transition state of the aqueous hydrolytic cleavage of W-O in WO₂(OH)-OWO₂OH (WO₃ model cluster), 2 further explicit waters, in pure water, hydrolysis; at this point: W-O breaks by B3LYP-D4/C-PCM → r(W–O_leaving) 2.981 Å, magnitude of the imaginary wavenumber 43 cm^-1
TS3 for W–O cleavage by H₃PO₄ in the WO₃ cluster model WO₂(OH)-OWO₂OH in aqueous solution, 1 further explicit water, etchant at 1 mol/L, a path on which the metal first binds the new group; at this point: W-O breaks by B3LYP-D4/C-PCM → r(W–O_leaving) 3.156 Å, magnitude of the imaginary wavenumber 60 cm^-1
homogeneous gas-phase protolytic reaction between WO(CH₃O)₂F₂ and CH₃OH producing WO(CH₃O)₃F and HF by ωB97X-D3(BJ) → length of the newly formed W–O bond in the first product 1.86 Å, Mayer bond order between the newly bonded W and O atoms in the first product 1.12, Hirshfeld partial charge on the W atom of the first product 0.90 e, H-F bond length in the second product (bond formed by the reaction) 0.93 Å, MBO of the newly formed H–F bond in product 2 0.97